Relaxed structures from a DFT study of an ordered monolayer of the sulfonic acid C6H6O3S (R-SO3H → RSO3* + H*, R = phenyl, H* on a surface anion) on bare β-Ga2O3(010)

They can include metastable forms, forms that only their symmetry keeps from distorting, and reference structures, such as a clean host or a free molecule. Many lattices were held, and may come from another functional. Learned potentials proposed many of the starting structures, and made any amorphous part.

A slab (18 C, 24 Ga, 18 H, 45 O and 3 S atoms), relaxed in rev-vdW-DF2 with the first 20 atoms held:
108
Lattice="2.8843 11.8541 0 -5.7975 0 0 0 0 36" pbc="T T F"
O -4.342 0.069 1.014
O -4.298 3.641 1.036
O -1.664 3.983 1
O -1.263 7.878 1
O 1.372 8.219 1.035
O 1.416 11.791 1.014
Ga -4.383 1.8 1.404
Ga -0.049 4.481 1.366
Ga -2.877 7.38 1.366
Ga 1.456 10.06 1.404
Ga -1.458 0.983 2.488
Ga -2.792 4.064 2.47
Ga -0.135 7.796 2.471
Ga -1.469 10.877 2.488
O 0.099 5.854 2.574
O -3.025 6.006 2.574
O 0.068 2.008 2.723
O -2.979 2.07 2.684
O 0.053 9.79 2.684
O -2.995 9.852 2.723
O -1.495 0.032 4.142
O -1.63 4.053 4.114
O -1.301 7.798 4.103
O 1.291 7.979 4.138
O -1.437 11.842 4.142
O -4.22 3.879 4.154
Ga 0.001 4.903 4.214
Ga -2.933 6.955 4.199
Ga 1.524 9.959 4.249
Ga -4.46 1.911 4.261
Ga -1.44 1.044 5.69
O -3.02 2.056 5.724
Ga -2.785 4.055 5.677
O -2.985 5.96 5.731
Ga -0.137 7.798 5.652
O 0.082 9.814 5.686
Ga -1.493 10.832 5.694
O 0.155 1.954 5.785
O 0.041 5.886 5.753
O -3.086 9.914 5.763
O -1.581 4.025 7.246
O -1.365 7.868 7.195
O 1.273 7.987 7.185
O -1.474 0.047 7.289
Ga -4.388 1.896 7.305
O -4.217 3.874 7.264
Ga -2.957 6.982 7.289
Ga 1.435 9.963 7.258
O -1.482 11.808 7.314
Ga 0.019 4.941 7.382
O -3.031 2.062 8.748
O 0.049 2.093 8.75
Ga -2.796 4.004 8.717
Ga -0.153 7.807 8.68
O -3.023 9.725 8.712
O 0.079 9.763 8.656
Ga -1.51 1.09 8.807
O -3.084 5.932 8.821
Ga -1.456 10.696 8.799
O 0.175 5.994 8.864
H -4.095 5.993 9.075
H -3.449 9.338 9.52
H 0.376 2.488 9.594
O -1.177 0.002 10.4
O -1.715 3.946 10.463
O -4.074 3.991 10.535
O -1.064 8.099 10.476
O 1.33 8.123 10.523
O -1.642 11.662 10.453
S 0.065 0.29 11.233
H 0.031 5.551 11.296
S -2.876 4.302 11.383
S 0.133 8.408 11.369
H -2.902 1.415 11.474
O 0.167 1.673 11.614
H -2.745 9.25 11.617
O -2.822 5.628 11.94
O 0.079 9.724 11.966
C 0.053 5.866 12.342
C -2.877 1.79 12.496
C -2.817 9.754 12.578
C -2.848 3.162 12.74
C 0.088 7.219 12.674
C -2.906 11.142 12.679
H 0.031 3.863 13.118
C 0.05 4.927 13.37
H -0.042 11.685 13.381
C -2.903 0.907 13.572
H -2.754 7.907 13.666
C -2.812 8.995 13.744
C 2.835 11.793 13.912
H -0.09 1.027 13.957
C -2.842 3.671 14.039
C 0.101 7.657 13.999
H -2.822 4.75 14.192
H 0.118 8.725 14.215
C 0.066 5.344 14.704
C -2.904 1.403 14.88
C 0.089 6.705 15.02
C -2.876 9.627 14.989
C -2.87 2.779 15.114
C -2.947 11.019 15.073
H 0.061 4.598 15.504
H -2.929 0.706 15.722
H -2.865 9.025 15.901
H -2.987 11.514 16.047
H -2.868 3.166 16.136
H 0.098 7.029 16.064

A slab (18 C, 24 Ga, 18 H, 45 O and 3 S atoms), relaxed in rev-vdW-DF2 with the first 20 atoms held:
108
Lattice="2.8843 11.8541 0 -5.7975 0 0 0 0 36" pbc="T T F"
O -4.342 0.069 1.014
O -4.298 3.641 1.036
O -1.664 3.983 1
O -1.263 7.878 1
O 1.372 8.219 1.035
O 1.416 11.791 1.014
Ga -4.383 1.8 1.404
Ga -0.049 4.481 1.366
Ga -2.877 7.38 1.366
Ga 1.456 10.06 1.404
Ga -1.458 0.983 2.488
Ga -2.792 4.064 2.47
Ga -0.135 7.796 2.471
Ga -1.469 10.877 2.488
O 0.099 5.854 2.574
O -3.025 6.006 2.574
O 0.068 2.008 2.723
O -2.979 2.07 2.684
O 0.053 9.79 2.684
O -2.995 9.852 2.723
O -1.494 0.029 4.142
O -4.22 3.879 4.146
O -1.628 4.052 4.11
O -1.299 7.799 4.107
O 1.292 7.98 4.146
O -1.437 11.838 4.143
Ga 0.002 4.901 4.204
Ga -2.931 6.954 4.207
Ga -4.458 1.908 4.259
Ga 1.527 9.957 4.251
Ga -1.438 1.044 5.69
O -3.018 2.052 5.714
Ga -2.79 4.055 5.669
O 0.048 5.887 5.744
O -2.979 5.959 5.735
Ga -0.138 7.8 5.66
O 0.084 9.813 5.698
Ga -1.49 10.835 5.698
O 0.157 1.953 5.781
O -3.084 9.917 5.77
O -4.216 3.866 7.229
O -1.575 3.995 7.23
O -1.356 7.828 7.213
O 1.277 7.982 7.213
O -1.472 0.059 7.297
Ga -4.379 1.901 7.303
Ga 0.018 4.889 7.322
Ga -2.957 6.929 7.343
Ga 1.442 9.97 7.265
O -1.48 11.817 7.314
O -3.03 2.099 8.745
Ga -2.791 4.051 8.721
Ga -0.14 7.842 8.675
O -3.015 9.738 8.714
O 0.078 9.787 8.66
Ga -1.511 1.123 8.805
O 0.06 2.11 8.754
O -3.114 5.892 8.826
O 0.193 5.96 8.849
Ga -1.456 10.722 8.809
H 1.253 5.92 9.039
H -3.428 9.327 9.514
H 0.4 2.496 9.597
O -1.192 0.017 10.393
O -1.102 8.056 10.446
O -1.768 3.938 10.502
O 1.279 8.073 10.486
O -1.655 11.688 10.457
O -4.14 3.963 10.588
S 0.043 0.297 11.238
H -0.037 5.509 11.343
S 0.09 8.377 11.345
S -2.939 4.286 11.415
H -2.918 1.396 11.515
O 0.14 1.672 11.644
H -2.791 9.245 11.576
O 0.046 9.704 11.916
O -2.887 5.61 11.978
C -0.003 5.856 12.377
C -2.901 1.773 12.536
C -2.853 9.736 12.544
C 0.043 7.216 12.673
C -2.931 11.123 12.666
C -2.889 3.146 12.776
H -0.029 3.874 13.203
C -0.005 4.943 13.429
H -0.05 11.669 13.423
C -2.921 0.891 13.613
H -2.795 7.872 13.603
C -2.845 8.959 13.698
C 2.821 11.755 13.91
H -0.098 0.988 13.971
C 0.069 7.687 13.987
C -2.89 3.655 14.075
H -2.881 4.734 14.227
H 0.094 8.76 14.177
C 0.026 5.393 14.751
C -2.926 1.388 14.921
C 0.059 6.762 15.032
C -2.896 9.573 14.953
C -2.959 10.964 15.059
C -2.908 2.764 15.152
H 0.022 4.668 15.569
H -2.945 0.691 15.764
H -2.882 8.957 15.856
H -2.99 11.444 16.04
H 0.077 7.113 16.067
H -2.911 3.153 16.173

A slab (18 C, 24 Ga, 18 H, 45 O and 3 S atoms), relaxed in rev-vdW-DF2 with the first 20 atoms held:
108
Lattice="2.8843 11.8541 0 -5.7975 0 0 0 0 36" pbc="T T F"
O -4.342 0.069 1.014
O -4.298 3.641 1.036
O -1.664 3.983 1
O -1.263 7.878 1
O 1.372 8.219 1.035
O 1.416 11.791 1.014
Ga -4.383 1.8 1.404
Ga -0.049 4.481 1.366
Ga -2.877 7.38 1.366
Ga 1.456 10.06 1.404
Ga -1.458 0.983 2.488
Ga -2.792 4.064 2.47
Ga -0.135 7.796 2.471
Ga -1.469 10.877 2.488
O 0.099 5.854 2.574
O -3.025 6.006 2.574
O 0.068 2.008 2.723
O -2.979 2.07 2.684
O 0.053 9.79 2.684
O -2.995 9.852 2.723
O -1.493 0.038 4.143
O -1.629 4.055 4.109
O -1.302 7.796 4.098
O 1.292 7.974 4.145
O -1.437 11.836 4.144
O -4.219 3.884 4.158
Ga 0.002 4.907 4.218
Ga -2.932 6.949 4.204
Ga 1.529 9.962 4.247
Ga -4.462 1.908 4.259
Ga -0.138 7.798 5.649
Ga -1.449 1.059 5.687
O -3.04 2.056 5.721
Ga -2.78 4.054 5.673
O -2.977 5.963 5.747
O 0.105 9.815 5.683
Ga -1.482 10.819 5.693
O 0.151 1.963 5.779
O 0.029 5.884 5.763
O -3.078 9.904 5.756
O -1.592 3.929 7.221
O -1.34 7.958 7.174
O 1.304 7.961 7.216
Ga 1.454 9.974 7.25
O -1.468 0.056 7.278
Ga -4.406 1.888 7.3
O -4.24 3.903 7.293
Ga -2.902 7.005 7.296
O -1.484 11.799 7.306
Ga -0.03 4.925 7.389
O -3.062 2.039 8.747
O 0.039 2.086 8.748
Ga -2.858 3.982 8.703
Ga -0.064 7.827 8.672
O -3.013 9.729 8.705
O 0.112 9.788 8.653
Ga -1.524 1.092 8.799
O -2.752 5.936 8.821
Ga -1.442 10.688 8.793
O -0.149 5.989 8.863
H -1.75 6.01 9.065
H -3.44 9.347 9.513
H 0.365 2.483 9.591
O -1.652 11.651 10.449
O 1.696 11.853 10.389
O -1.737 3.909 10.467
O -4.093 4 10.485
O -1.103 8.145 10.463
O 1.28 8.096 10.469
S 0.053 0.283 11.222
H 0.042 5.554 11.253
S 0.102 8.41 11.348
S -2.905 4.292 11.361
H -2.92 1.407 11.465
O 0.157 1.666 11.604
H -2.767 9.242 11.61
O -2.844 5.619 11.913
O 0.101 9.72 11.958
C 0.035 5.861 12.301
C -2.91 1.785 12.485
C 0.06 7.211 12.644
C -2.842 9.748 12.57
C -2.904 3.158 12.724
C -2.925 11.136 12.669
H -0.012 3.854 13.065
C 0.006 4.916 13.324
H -0.055 11.683 13.377
C -2.93 0.906 13.565
H -2.792 7.901 13.661
C -2.846 8.99 13.737
H -0.114 1.022 13.945
C 2.809 11.788 13.902
C -2.909 3.673 14.02
C 0.053 7.641 13.972
H -2.9 4.752 14.17
H 0.069 8.707 14.195
C 0 5.324 14.66
C -2.943 1.408 14.87
C 0.023 6.682 14.986
C -2.916 9.623 14.981
C -2.928 2.785 15.098
C -2.983 11.016 15.064
H -0.023 4.572 15.454
H -2.962 0.713 15.715
H -2.914 9.022 15.894
H 0.016 7 16.032
H 2.768 11.511 16.036
H -2.935 3.175 16.119

A slab (12 C, 24 Ga, 12 H, 42 O and 2 S atoms), relaxed in rev-vdW-DF2 with the first 20 atoms held:
92
Lattice="2.8843 11.8541 0 -5.7975 0 0 0 0 36" pbc="T T F"
O -4.342 0.069 1.014
O -4.298 3.641 1.036
O -1.664 3.983 1
O -1.263 7.878 1
O 1.372 8.219 1.035
O 1.416 11.791 1.014
Ga -4.383 1.8 1.404
Ga -0.049 4.481 1.366
Ga -2.877 7.38 1.366
Ga 1.456 10.06 1.404
Ga -1.458 0.983 2.488
Ga -2.792 4.064 2.47
Ga -0.135 7.796 2.471
Ga -1.469 10.877 2.488
O 0.099 5.854 2.574
O -3.025 6.006 2.574
O 0.068 2.008 2.723
O -2.979 2.07 2.684
O 0.053 9.79 2.684
O -2.995 9.852 2.723
O -1.497 0.013 4.138
O -4.227 3.883 4.121
O -1.616 4.066 4.079
O -1.3 7.802 4.113
Ga 0.008 4.918 4.198
Ga -2.93 6.954 4.219
O 1.3 7.989 4.171
O -1.432 11.815 4.158
Ga -4.467 1.884 4.269
Ga 1.553 9.956 4.274
Ga -2.811 4.037 5.578
Ga -1.475 1.032 5.685
O -3.038 2.059 5.693
O 0.069 5.922 5.73
Ga -0.146 7.822 5.666
O 0.102 9.79 5.748
Ga -1.465 10.843 5.735
O 0.132 1.927 5.758
O -2.972 5.957 5.755
O -3.062 9.916 5.812
O -4.237 3.882 7.128
O -1.553 4.004 7.109
O -1.35 7.794 7.242
O -1.527 0.059 7.29
Ga 0.017 4.904 7.286
O 1.33 7.971 7.327
Ga 1.498 9.98 7.33
O -1.418 11.833 7.342
Ga -4.527 1.911 7.377
Ga -2.944 6.879 7.399
Ga -2.83 4.038 8.48
Ga -1.432 1.244 8.736
Ga -0.164 7.851 8.714
O 0.147 9.736 8.744
O 0.091 2.148 8.797
O -2.999 2.229 8.774
O -2.963 9.962 8.838
O -3.063 5.783 8.916
O 0.177 5.924 8.854
Ga -1.314 10.811 8.88
H 1.172 5.849 9.123
H -3.407 9.745 9.684
O -1.618 0.174 10.347
O -1.39 7.9 10.274
O -1.169 11.69 10.57
H -4.87 2.137 10.832
O 0.889 7.822 11.009
S -2.775 0.172 11.326
S -0.488 7.488 11.44
C -4.115 2.564 11.496
H 0.748 4.508 11.602
C -3.004 1.819 11.891
C -4.194 3.899 11.9
O -0.695 6.124 11.871
H -2.873 9.106 11.915
O 0.4 11.149 12.42
C -1.982 2.356 12.685
C -3.174 4.46 12.672
C -0.984 8.515 12.793
C -2.203 9.192 12.772
H -3.221 5.517 12.943
H -1.121 1.748 12.972
C -2.075 3.691 13.07
H -1.273 4.145 13.653
H 0.809 8.016 13.898
C -0.141 8.554 13.907
C -2.567 9.957 13.883
H 2.282 10.498 13.866
C -0.52 9.314 15.011
C -1.726 10.021 14.995
H 0.137 9.364 15.882
H -2.012 10.626 15.859

A slab (12 C, 24 Ga, 12 H, 42 O and 2 S atoms), relaxed in rev-vdW-DF2 with the first 20 atoms held:
92
Lattice="2.8843 11.8541 0 -5.7975 0 0 0 0 36" pbc="T T F"
O -4.342 0.069 1.014
O -4.298 3.641 1.036
O -1.664 3.983 1
O -1.263 7.878 1
O 1.372 8.219 1.035
O 1.416 11.791 1.014
Ga -4.383 1.8 1.404
Ga -0.049 4.481 1.366
Ga -2.877 7.38 1.366
Ga 1.456 10.06 1.404
Ga -1.458 0.983 2.488
Ga -2.792 4.064 2.47
Ga -0.135 7.796 2.471
Ga -1.469 10.877 2.488
O 0.099 5.854 2.574
O -3.025 6.006 2.574
O 0.068 2.008 2.723
O -2.979 2.07 2.684
O 0.053 9.79 2.684
O -2.995 9.852 2.723
O -4.218 3.881 4.113
O -1.608 4.063 4.07
O -1.29 7.807 4.118
O -1.501 0.019 4.153
Ga 0.015 4.919 4.203
Ga -2.926 6.969 4.21
O 1.299 7.994 4.175
O -1.431 11.811 4.15
Ga -4.461 1.881 4.256
Ga 1.542 9.962 4.278
Ga -2.802 4.048 5.564
Ga -1.457 1.023 5.721
O 0.139 1.937 5.735
O -3.032 2.041 5.704
O 0.078 5.903 5.747
O -2.963 5.971 5.739
Ga -0.14 7.806 5.679
Ga -1.473 10.834 5.722
O 0.098 9.792 5.764
O -3.08 9.932 5.819
O -4.177 3.894 7.09
O -1.563 4.006 7.08
Ga -4.464 1.918 7.321
Ga 0.034 4.833 7.292
O -1.342 7.79 7.255
O 1.332 7.967 7.34
O -1.422 11.843 7.317
O -1.488 0.091 7.369
Ga -2.937 6.87 7.385
Ga 1.486 9.995 7.353
Ga -2.807 4.024 8.48
O 0.129 2.354 8.657
Ga -0.128 7.841 8.717
Ga -1.325 1.332 8.787
O 0.136 9.758 8.763
O -2.956 9.902 8.799
Ga -1.339 10.805 8.839
O -2.939 2.228 8.86
O -3.082 5.773 8.899
O 0.122 5.885 8.852
H 1.101 5.812 9.139
H -3.136 9.303 9.553
O -1.485 7.989 10.259
O -1.388 11.815 10.439
O -0.92 0.414 10.499
O 0.836 7.743 10.742
S -5.411 0.594 11.234
H -2.803 6.1 11.155
S -0.506 7.807 11.408
O -5.07 1.926 11.641
C -2.087 5.603 11.811
H 1.302 10.415 12.026
H -3.29 3.832 12.116
C -0.862 6.211 12.091
C -2.349 4.339 12.35
O -0.634 8.799 12.447
C -2.688 11.43 12.667
C 2.065 10.516 12.799
C 0.091 5.607 12.917
H 1.047 6.097 13.113
C -1.403 3.719 13.168
H -3.778 0.45 13.511
C -0.192 4.354 13.457
H -1.599 2.721 13.568
C -1.703 11.583 13.649
C 2.008 9.738 13.958
H 0.552 3.855 14.082
H 1.185 9.031 14.071
C -1.771 10.793 14.792
C -2.814 9.873 14.945
H -1.003 10.891 15.562
H -2.861 9.254 15.844

A slab (12 C, 24 Ga, 12 H, 42 O and 2 S atoms), relaxed in rev-vdW-DF2 with the first 20 atoms held:
92
Lattice="2.8843 11.8541 0 -5.7975 0 0 0 0 36" pbc="T T F"
O -4.342 0.069 1.014
O -4.298 3.641 1.036
O -1.664 3.983 1
O -1.263 7.878 1
O 1.372 8.219 1.035
O 1.416 11.791 1.014
Ga -4.383 1.8 1.404
Ga -0.049 4.481 1.366
Ga -2.877 7.38 1.366
Ga 1.456 10.06 1.404
Ga -1.458 0.983 2.488
Ga -2.792 4.064 2.47
Ga -0.135 7.796 2.471
Ga -1.469 10.877 2.488
O 0.099 5.854 2.574
O -3.025 6.006 2.574
O 0.068 2.008 2.723
O -2.979 2.07 2.684
O 0.053 9.79 2.684
O -2.995 9.852 2.723
O -4.232 3.88 4.122
O -1.613 4.065 4.074
O -1.297 7.803 4.115
O -1.5 0.019 4.15
Ga 0.007 4.921 4.203
Ga -2.928 6.957 4.211
O 1.303 7.99 4.167
O -1.434 11.818 4.151
Ga -4.475 1.883 4.278
Ga 1.548 9.963 4.271
Ga -2.811 4.021 5.568
Ga -1.488 1.025 5.716
O -3.041 2.062 5.69
O -2.973 5.941 5.735
O 0.062 5.925 5.737
Ga -0.134 7.827 5.663
O 0.102 9.792 5.743
Ga -1.461 10.847 5.724
O 0.124 1.915 5.771
O -3.06 9.921 5.802
O -4.27 3.88 7.129
O -1.558 4.007 7.109
O -1.53 0.063 7.339
Ga 0.003 4.922 7.303
O -1.351 7.778 7.254
O 1.333 7.952 7.296
Ga 1.533 9.982 7.334
O -1.42 11.832 7.332
Ga -4.578 1.902 7.411
Ga -2.947 6.862 7.365
Ga -2.855 4.023 8.457
Ga -0.141 7.846 8.696
O 0.186 9.722 8.707
Ga -1.474 1.241 8.809
O 0.058 2.128 8.844
O -3.044 2.225 8.757
O -2.955 9.951 8.812
Ga -1.304 10.756 8.829
O -3.058 5.775 8.885
O 0.185 5.943 8.895
H 1.191 5.859 9.131
H -3.185 9.323 9.559
O -0.97 8.146 10.426
O -1.827 0.53 10.606
O -3.403 8.025 10.637
O -1.248 11.478 10.566
H -2.372 3.168 11.281
S -2.13 7.627 11.269
S -3.055 0.253 11.427
O -1.965 6.235 11.618
C -3.367 3.02 11.709
C -3.869 1.74 11.934
H -3.775 5.12 11.875
C -4.159 4.118 12.06
C -5.11 1.533 12.548
H 1.944 9.618 12.47
C 0.386 3.928 12.648
O 0.143 11.311 12.58
H -5.483 0.521 12.711
C -1.978 8.574 12.76
C -0.075 2.637 12.916
H -0.238 4.793 12.885
C -2.99 9.464 13.119
H -0.081 7.661 13.266
H -1.044 2.484 13.397
C -0.864 8.358 13.576
C -2.882 10.149 14.332
H 2.123 10.844 14.62
C -0.768 9.051 14.78
C -1.777 9.943 15.159
H 0.101 8.897 15.422
H -1.695 10.484 16.104

A slab (6 C, 24 Ga, 6 H, 39 O and 1 S atoms), relaxed in rev-vdW-DF2 with the first 20 atoms held:
76
Lattice="2.8843 11.8541 0 -5.7975 0 0 0 0 36" pbc="T T F"
O -4.342 0.069 1.014
O -4.298 3.641 1.036
O -1.664 3.983 1
O -1.263 7.878 1
O 1.372 8.219 1.035
O 1.416 11.791 1.014
Ga -4.383 1.8 1.404
Ga -0.049 4.481 1.366
Ga -2.877 7.38 1.366
Ga 1.456 10.06 1.404
Ga -1.458 0.983 2.488
Ga -2.792 4.064 2.47
Ga -0.135 7.796 2.471
Ga -1.469 10.877 2.488
O 0.099 5.854 2.574
O -3.025 6.006 2.574
O 0.068 2.008 2.723
O -2.979 2.07 2.684
O 0.053 9.79 2.684
O -2.995 9.852 2.723
O -1.502 0.023 4.143
O -4.235 3.873 4.146
O -1.616 4.057 4.08
O -1.329 7.819 4.076
Ga 0.003 4.921 4.223
Ga -2.946 6.943 4.214
O 1.292 7.994 4.15
O -1.427 11.822 4.15
Ga -4.478 1.888 4.283
Ga 1.557 9.97 4.262
Ga -2.797 4.02 5.595
Ga -0.164 7.834 5.589
Ga -1.484 1.012 5.712
O -3.046 2.043 5.723
O -2.972 5.941 5.74
O 0.113 9.809 5.744
Ga -1.455 10.863 5.73
O 0.14 1.87 5.797
O 0.042 5.938 5.751
O -3.058 9.954 5.795
O -1.541 3.968 7.108
O -1.396 7.929 7.144
O -4.272 3.9 7.165
O 1.375 7.986 7.21
O -1.552 0.024 7.332
Ga 1.517 9.955 7.307
Ga -4.529 1.92 7.421
Ga -0.008 4.963 7.383
Ga -2.907 6.863 7.377
O -1.401 11.798 7.371
Ga -2.845 4.114 8.477
Ga -0.07 7.719 8.478
Ga -1.47 1.262 8.749
O -3.005 2.278 8.799
Ga -1.335 10.699 8.847
O 0.097 2.072 8.86
O -2.916 5.862 8.91
O 0.006 5.98 8.913
O 0.106 9.558 8.868
O -3.014 9.877 8.9
H 2.233 10.143 9.671
O -1.684 0.073 10.317
O -1.237 11.653 10.511
H -4.834 2.148 10.81
S -2.848 0.056 11.295
C -4.057 2.527 11.481
H 0.965 4.537 11.509
C -3.002 1.71 11.893
C -4.036 3.873 11.857
O 0.277 10.978 12.356
C -2.981 4.373 12.625
C -1.945 2.187 12.677
H -2.96 5.432 12.893
H -1.131 1.524 12.979
C -1.944 3.532 13.043
H -1.121 3.926 13.642

A slab (6 C, 24 Ga, 6 H, 39 O and 1 S atoms), relaxed in rev-vdW-DF2 with the first 20 atoms held:
76
Lattice="2.8843 11.8541 0 -5.7975 0 0 0 0 36" pbc="T T F"
O -4.342 0.069 1.014
O -4.298 3.641 1.036
O -1.664 3.983 1
O -1.263 7.878 1
O 1.372 8.219 1.035
O 1.416 11.791 1.014
Ga -4.383 1.8 1.404
Ga -0.049 4.481 1.366
Ga -2.877 7.38 1.366
Ga 1.456 10.06 1.404
Ga -1.458 0.983 2.488
Ga -2.792 4.064 2.47
Ga -0.135 7.796 2.471
Ga -1.469 10.877 2.488
O 0.099 5.854 2.574
O -3.025 6.006 2.574
O 0.068 2.008 2.723
O -2.979 2.07 2.684
O 0.053 9.79 2.684
O -2.995 9.852 2.723
O -1.598 4.042 4.076
O -1.311 7.8 4.082
O 1.309 7.985 4.144
O -1.428 11.841 4.139
O -1.503 0.039 4.152
O -4.218 3.867 4.151
Ga 0.019 4.917 4.213
Ga -2.93 6.937 4.226
Ga -4.484 1.893 4.262
Ga 1.55 9.972 4.283
Ga -2.761 4.026 5.589
Ga -0.127 7.839 5.597
Ga -1.474 0.997 5.733
O -3.041 2.053 5.745
O 0.046 5.918 5.741
O 0.117 9.814 5.715
Ga -1.443 10.846 5.701
O 0.128 1.909 5.793
O -2.965 5.921 5.757
O -3.068 9.99 5.797
O -1.53 3.928 7.146
O -1.375 7.888 7.118
O -4.303 3.874 7.215
O 1.354 7.955 7.162
Ga -4.452 1.907 7.306
O -1.373 11.84 7.32
O -1.523 0.062 7.373
Ga -0.021 4.998 7.379
Ga -2.911 6.894 7.393
Ga 1.61 9.939 7.428
Ga -2.857 4.134 8.479
Ga -0.063 7.751 8.482
Ga -1.457 10.587 8.714
O 0.096 9.598 8.773
Ga -1.603 1.147 8.857
O 0.076 1.974 8.904
O -3.042 2.295 8.872
O -2.91 5.872 8.923
O 0.006 5.999 8.913
O -3.016 9.772 8.865
H -5.167 1.725 9.676
O -1.267 11.739 10.335
O -1.717 0.208 10.528
H -1.847 9.391 11.08
S -0.1 11.715 11.294
H -1.394 6.993 11.498
C -0.886 9.089 11.506
C -0.634 7.737 11.753
C 0.126 10.02 11.759
C 0.597 7.341 12.282
C 1.348 9.644 12.317
O -3.192 0.702 12.434
H 0.8 6.281 12.448
H 2.122 10.39 12.509
C 1.57 8.294 12.591
H -3.275 7.984 13.024

A slab (6 C, 24 Ga, 6 H, 39 O and 1 S atoms), relaxed in rev-vdW-DF2 with the first 20 atoms held:
76
Lattice="2.8843 11.8541 0 -5.7975 0 0 0 0 36" pbc="T T F"
O -4.342 0.069 1.014
O -4.298 3.641 1.036
O -1.664 3.983 1
O -1.263 7.878 1
O 1.372 8.219 1.035
O 1.416 11.791 1.014
Ga -4.383 1.8 1.404
Ga -0.049 4.481 1.366
Ga -2.877 7.38 1.366
Ga 1.456 10.06 1.404
Ga -1.458 0.983 2.488
Ga -2.792 4.064 2.47
Ga -0.135 7.796 2.471
Ga -1.469 10.877 2.488
O 0.099 5.854 2.574
O -3.025 6.006 2.574
O 0.068 2.008 2.723
O -2.979 2.07 2.684
O 0.053 9.79 2.684
O -2.995 9.852 2.723
O -4.233 3.87 4.142
O -1.618 4.065 4.086
O -1.309 7.796 4.084
O 1.304 7.991 4.136
O -1.503 0.034 4.153
Ga 0.007 4.915 4.209
Ga -2.935 6.952 4.198
O -1.429 11.826 4.16
Ga -4.483 1.879 4.288
Ga 1.554 9.98 4.289
Ga -2.811 4.024 5.578
Ga -0.116 7.842 5.581
Ga -1.489 1.009 5.731
O -3.038 2.074 5.74
O -2.994 5.941 5.729
O 0.063 5.926 5.735
O 0.106 9.793 5.735
Ga -1.449 10.847 5.743
O 0.118 1.92 5.793
O -3.053 9.931 5.792
O -4.283 3.908 7.194
O -1.578 4.116 7.157
O -1.34 7.781 7.153
O 1.336 7.96 7.179
O -1.537 0.027 7.342
Ga -2.932 6.935 7.301
Ga -4.585 1.877 7.432
Ga 0.01 5.002 7.362
Ga 1.638 9.969 7.442
O -1.405 11.813 7.368
Ga -2.861 4.002 8.469
Ga -0.064 7.816 8.511
Ga -1.486 1.183 8.814
O -3.038 2.22 8.813
O 0 2.164 8.816
O -2.947 9.664 8.809
Ga -1.455 10.628 8.84
O -3.087 5.834 8.922
O 0.174 6.036 8.94
O 0.102 9.607 8.857
H -4.111 5.932 9.145
O -1.701 0.157 10.427
O -1.266 11.718 10.44
H -4.937 2.173 10.778
S -2.939 0.098 11.303
C -4.205 2.549 11.498
H 0.729 4.52 11.6
C -3.15 1.744 11.93
C -4.254 3.874 11.94
O 0.124 11.021 12.376
C -2.159 2.219 12.796
C -3.264 4.374 12.793
H -1.345 1.566 13.118
H -3.303 5.414 13.123
C -2.224 3.545 13.224
H -1.454 3.933 13.894
